First-principles data

We ran rVV10 on an atomically thin sheet of monoclinic AsP [P2/m] (2 layers thick) and found that its average nearest-neighbor distance ⟨d_NN⟩ is 2.339 Å, its vertical distance between the top and bottom atoms is 6.081 Å and its mean interlayer distance is 4.620 Å.
We ran DFT-PBEsol on tetragonal Al₃FeRh₂(101) [P4/mmm] (8.3 Å thick layer) and found that its average nearest-neighbor distance ⟨d_NN⟩ is 2.459 Å, its film thickness t from the outermost nuclear positions is 7.199 Å and its minimum interatomic distance is 2.386 Å.
When the (110) surface of ZrMnRh2 [Fm-3m] (4.4 Å film) is calculated with DFT-PBEsol, the average nearest-neighbor distance ⟨d_NN⟩ is 2.580 Å, the film thickness t from the outermost nuclear positions is 2.342 Å and the minimum interatomic distance is 2.566 Å.
We ran DFT (r2SCAN) on orthorhombic CaTe₃Y₂(010) [Immm] (12.2 Å thick layer) and found that its average nearest-neighbor distance ⟨d_NN⟩ is 3.052 Å, its film thickness t from the outermost nuclear positions is 9.805 Å and its minimum interatomic distance is 2.958 Å.
When tetragonal FeMoNiRh(100) [I4̄m2] (7.3 Å thick layer) is calculated with DFT-PBEsol, the average nearest-neighbor distance ⟨d_NN⟩ is 2.472 Å, the film thickness t from the outermost nuclear positions is 5.405 Å and the minimum interatomic distance is 2.400 Å.
We ran DFT (r2SCAN) on tetragonal CGe₂(110) [I4₁/amd] (3.7 Å thick layer) and found that its average nearest-neighbor distance ⟨d_NN⟩ is 1.927 Å, its film thickness t from the outermost nuclear positions is 2.217 Å and its minimum interatomic distance is 1.847 Å.
We ran DFT (r2SCAN) on trigonal CuS₂Y(112̄0) [P3m1] (3.9 Å thick layer) and found that its average nearest-neighbor distance ⟨d_NN⟩ is 2.324 Å, its film thickness t from the outermost nuclear positions is 2.521 Å and its minimum interatomic distance is 2.234 Å.
We ran DFT-PBEsol on a (010)-oriented film of In₆Mg₅Sr (approximately 7 Å in thickness, {110}-oriented in the parent tetragonal frame, gallium in place of the outermost indium) and found that its average nearest-neighbor distance ⟨d_NN⟩ is 3.041 Å, its vertical distance between the top and bottom atoms is 4.745 Å and its nearest-neighbour separation between a substitutional atom and the host film is 2.877 Å.
When cubic FeGeRuTi(110) [F4̄3m] (4.2 Å thick layer) is calculated with DFT (r2SCAN) (remark: doubtful), the average nearest-neighbor distance ⟨d_NN⟩ is 2.467 Å, the film thickness t from the outermost nuclear positions is 2.373 Å and the minimum interatomic distance is 2.428 Å.
When the (0001) surface of ScIr2Ga4 [R-3m] (13.8 Å film) is calculated with DFT (r2SCAN), the average nearest-neighbor distance ⟨d_NN⟩ is 2.575 Å, the film thickness t from the outermost nuclear positions is 12.34 Å and the minimum interatomic distance is 2.516 Å.
When an atomically thin sheet of monoclinic InS₂SbSe [P2₁/m] (2 layers thick) is calculated with HSE06+D3, the average nearest-neighbor distance ⟨d_NN⟩ is 2.483 Å, the vertical distance between the top and bottom atoms is 12.19 Å and the mean interlayer distance is 6.406 Å.
We ran DFT (r2SCAN) on orthorhombic chromium(III) oxide(010) [Immm] (5.8 Å thick layer) (remark: not the ground state) and found that its average nearest-neighbor distance ⟨d_NN⟩ is 1.947 Å, its film thickness t from the outermost nuclear positions is 4.298 Å and its minimum interatomic distance is 1.904 Å.
We ran DFT (r2SCAN) on hexagonal aluminum diboride(101̄1) [P6/mmm] (14.2 Å thick layer) and found that its average nearest-neighbor distance ⟨d_NN⟩ is 1.905 Å, its film thickness t from the outermost nuclear positions is 12.54 Å and its minimum interatomic distance is 1.703 Å.
We ran DFT (r2SCAN) on tetragonal FeNiPt₂(100) [I4̄m2] (7.4 Å thick layer) and found that its average nearest-neighbor distance ⟨d_NN⟩ is 2.535 Å, its film thickness t from the outermost nuclear positions is 5.629 Å and its minimum interatomic distance is 2.492 Å.
We ran DFT-PBEsol on monoclinic lanthanum tantalate(001) [P2₁/c] (11.5 Å thick layer) and found that its average nearest-neighbor distance ⟨d_NN⟩ is 1.990 Å, its film thickness t from the outermost nuclear positions is 10.73 Å and its minimum interatomic distance is 1.846 Å.
We ran hybrid DFT (HSE06) on trigonal Mg₂PbS₃(112̄0) [P3̄m1] (9.5 Å thick layer) and found that its average nearest-neighbor distance ⟨d_NN⟩ is 2.569 Å, its film thickness t from the outermost nuclear positions is 8.103 Å and its minimum interatomic distance is 2.458 Å.
We ran DFT (r2SCAN) on cubic GaTi₃(111) [Pm3̄m] (9.2 Å thick layer) and found that its average nearest-neighbor distance ⟨d_NN⟩ is 2.763 Å, its film thickness t from the outermost nuclear positions is 7.014 Å and its minimum interatomic distance is 2.751 Å.
We ran DFT (r2SCAN) on orthorhombic AuHfN(010) [Pmmn] (10.1 Å thick layer) and found that its average nearest-neighbor distance ⟨d_NN⟩ is 2.306 Å, its film thickness t from the outermost nuclear positions is 8.194 Å and its minimum interatomic distance is 2.014 Å.
When tetragonal C₂HfN₃Ti₄(110) [I4mm] (6.5 Å thick layer) is calculated with DFT (r2SCAN), the average nearest-neighbor distance ⟨d_NN⟩ is 2.090 Å, the film thickness t from the outermost nuclear positions is 4.475 Å and the minimum interatomic distance is 1.984 Å.
We ran DFT (r2SCAN) on tetragonal Cu₃Ni(110) [P4/mmm] (5.3 Å thick layer) and found that its average nearest-neighbor distance ⟨d_NN⟩ is 2.458 Å, its film thickness t from the outermost nuclear positions is 3.545 Å and its minimum interatomic distance is 2.427 Å.
When a (010)-oriented film of Ba₃Cl₂Sn (about 10 Å thick, orientation given in the ordered crystal's axes, with lead in place of the outermost barium) is calculated with DFT-PBEsol, the average nearest-neighbor distance ⟨d_NN⟩ is 3.002 Å, the vertical distance between the top and bottom atoms is 7.519 Å and the nearest-neighbour separation between a substitutional atom and the host film is 2.870 Å.
When an atomically thin sheet of alpha-germanium monosulfide (2 layers thick) is calculated with r²SCAN+rVV10, the average nearest-neighbor distance ⟨d_NN⟩ is 2.416 Å, the vertical distance between the top and bottom atoms is 7.884 Å and the mean interlayer distance is 5.268 Å.
When an atomically thin sheet of monoclinic Te₄VZr [P2/m] (1-layer) is calculated with r²SCAN+D3(BJ), the average nearest-neighbor distance ⟨d_NN⟩ is 2.791 Å, the vertical distance between the top and bottom atoms is 3.623 Å, the cell parameter a is 3.800 Å and the unit cell dimension b is 6.613 Å.
We ran DFT (r2SCAN) on the (110) surface of MgGa2 [I4/mmm] (6.4 Å film) and found that its average nearest-neighbor distance ⟨d_NN⟩ is 2.819 Å, its film thickness t from the outermost nuclear positions is 4.419 Å and its minimum interatomic distance is 2.710 Å.
We ran DFT (r2SCAN) on tetragonal AgIn₄La₅(101) [P4/mmm] (10.9 Å thick layer) and found that its average nearest-neighbor distance ⟨d_NN⟩ is 3.246 Å, its film thickness t from the outermost nuclear positions is 10.41 Å and its minimum interatomic distance is 3.097 Å.
When tetragonal AgMgSc₄(101) [P4/mmm] (12.6 Å thick layer) is calculated with DFT (r2SCAN), the average nearest-neighbor distance ⟨d_NN⟩ is 3.050 Å, the film thickness t from the outermost nuclear positions is 11.37 Å and the minimum interatomic distance is 2.905 Å.
When the (11-20) surface of KIrF6 [R-3m] (15.2 Å film) is calculated with hybrid DFT (HSE06), the average nearest-neighbor distance ⟨d_NN⟩ is 1.997 Å, the film thickness t from the outermost nuclear positions is 14.32 Å and the minimum interatomic distance is 1.846 Å.
We ran hybrid DFT (HSE06) on tetragonal AsCd₄ISe₂(100) [I4̄2m] (6.2 Å thick layer) and found that its average nearest-neighbor distance ⟨d_NN⟩ is 2.565 Å, its film thickness t from the outermost nuclear positions is 4.209 Å and its minimum interatomic distance is 2.463 Å.
When cubic AgAuCaY(110) [F4̄3m] (10.1 Å thick layer) is calculated with DFT (r2SCAN), the average nearest-neighbor distance ⟨d_NN⟩ is 2.978 Å, the film thickness t from the outermost nuclear positions is 8.097 Å and the minimum interatomic distance is 2.915 Å.
We ran hybrid DFT (HSE06) on tetragonal Cd₄HgTe₅(100) [I4̄m2] (4.6 Å thick layer) and found that its average nearest-neighbor distance ⟨d_NN⟩ is 2.758 Å, its film thickness t from the outermost nuclear positions is 2.878 Å and its minimum interatomic distance is 2.754 Å.
When tetragonal Ir₅MoV₄(101) [P4/mmm] (8.1 Å thick layer) is calculated with DFT (r2SCAN), the average nearest-neighbor distance ⟨d_NN⟩ is 2.503 Å, the film thickness t from the outermost nuclear positions is 7.270 Å and the minimum interatomic distance is 2.321 Å.
We ran DFT-PBEsol on rhombohedral AgAl₄Co₂(112̄0) [R3̄m] (4.2 Å thick layer) and found that its average nearest-neighbor distance ⟨d_NN⟩ is 2.412 Å, its film thickness t from the outermost nuclear positions is 3.038 Å and its minimum interatomic distance is 2.149 Å.